[linear response in r²SCAN] tetragonal ScZr2N3 [I4/mmm]: electron-phonon coupling λ in r2SCAN = 0.55